{"compound": "Ga2CaAs2", "space_group": "R-3m", "method": "PBE+D3(BJ)", "lowest optical phonon at the zone centre (negative if imaginary) [cm⁻¹]": 73.35}
{"compound": "HCdOBr", "space_group": "P63mc", "method": "PBE", "lowest optical phonon at the zone centre (negative if imaginary) [cm⁻¹]": 17.19, "mean electronic relative permittivity": 3.990, "long-wavelength refractive index (mean over directions)": 1.998}
{"compound": "otavite (CdCO3)", "space_group": "R-3c", "method": "PBE", "lowest optical phonon at the zone centre (negative if imaginary) [cm⁻¹]": 94.58, "mean electronic relative permittivity": 3.322, "long-wavelength refractive index (mean over directions)": 1.823, "birefringence (extraordinary less ordinary index)": -0.254, "experimental value": "refractive index 1.607 (calcite type, at 589 nm, along c)"}
{"compound": "NbVC2", "space_group": "P-6m2", "method": "PBE", "lowest optical phonon at the zone centre (negative if imaginary) [cm⁻¹]": 184.9}